When PbSrHfS4 (space group Cmmm) is calculated with r2SCAN+SOC (remark: doubtful), the mh* (harmonic average over directions) is 0.996 m_0. We ran PBEsol on the Be_Fe defect in MnFe2Si (space group Fm-3m) (with 12.5% beryllium) and found that its cell parameter a is 5.509 Å, its ⟨dNN⟩ (dopant site, 8-fold coordination) is 2.369 Å and its change in average atomic volume is -0.687 %. We ran HISS on Ta5CdS12 (space group P31m) (middle pair) (remark: doubtful: it includes the strain energy of another functional's geometry) and found that its energy of the pair relative to the two isolated defects is -1.422 eV. When Cu4Hg2Ge2Te3S5 (space group Pm) is calculated with PBEsol, the computed band gap is 0.00 eV. We ran LDA on a neutral In vacancy in InGa3Te2Se2 (space group R3m) (32-atom cell, from the pure elements) (remark: doubtful: it includes the strain energy of another functional's geometry) and found that its E_form is 2.15 eV. When a (010) slab of TaW2Mo (~11 Å thick, indexed on the ordered crystal's axes) is calculated with r2SCAN, the electron work function is 4.75 eV. When a neutral Mg vacancy in Mg2Ni3Si (space group R-3m) (24-atom cell, from the pure elements) is calculated with PBEsol, the E_form is 2.17 eV. We ran MACE-MPA-0 (machine-learned potential) on Hf5Ru4Ni (space group P4/mmm) and found that its atomic volume is 16.9 Å3/atom. When a FeRhCoGa(110) slab (space group F-43m) (8.2 Å thick) is calculated with optPBE-vdW (remark: doubtful: it includes the strain energy of another functional's geometry), the γ_surf is 1.87 J/m2. When the (100) surface of B19 TiAu (space group Pmma) (9.2 Å film) is calculated with PBEsol, the magnetic moment per atom is 0.36 μ_B/atom. When a (110) film of Ru2Rh2NiAl5 (about 8 Å thick, with Ir for the outermost Ru) is calculated with LDA, the DOS within ~0.2 eV of EF is 0.471 states/eV per atom. We ran HSE06 on the B_i^0 defect in MgCu9In2 (space group C2/m) (36-atom cell, chemical potentials of the pure elements) (remark: doubtful: it includes the strain energy of another functional's geometry) and found that its E_form is 1.68 eV.